At the r2SCAN level, Au4AgCu5 (Pmmm) shows a D(E_F) of 0.28 per eV per atom.

According to r2SCAN, Ga3CuSr3 (C2/m) has a D(E_F) of 0.66 per eV per atom.

At the r2SCAN level, Mo2V3B6 (Cmmm) shows a D(E_F) of 0.50 per eV per atom.

According to r2SCAN, Ga2Pt2NiFeTi2 (P-4m2) has a D(E_F) of 0.48 per eV per atom.

According to r2SCAN, AlCuSc (Imma) has a D(E_F) of 0.77 per eV per atom.

At the r2SCAN level, Ga3CuHf2 (Cm) shows a D(E_F) of 0.33 per eV per atom.

At the r2SCAN level, Zn7Cu (Fm-3m) shows a D(E_F) of 0.30 per eV per atom.

At the r2SCAN level, Sn4ZnIr (C2/m) shows a D(E_F) of 0.42 per eV per atom.

At the r2SCAN level, YTaPd6 (P4/mmm) shows a D(E_F) of 0.33 per eV per atom.

According to r2SCAN, PaPd6In (P4/mmm) has a D(E_F) of 0.14 per eV per atom.

At the r2SCAN level, Pt6La2P (C2/m) shows a D(E_F) of 0.32 per eV per atom.

At the r2SCAN level, AlSc7 (Fm-3m) shows a D(E_F) of 0.85 per eV per atom.